Computed values

With PBE, we obtain for monoclinic Li5TaO5 in C2/m, #12 (remark: doubtful: it includes the strain energy of another functional's geometry) an energy of formation of -2.34 eV per atom.
With GFN1-xTB (tight binding), we obtain for graphite (C) in P6_3/mmc, #194 ((0001) in-plane biaxial strain of +2%, no out-of-plane cell relaxation) an energy relative to the unstrained cell of 30.23 meV/atom and a mean in-plane stress, positive in tension of 26.94 GPa.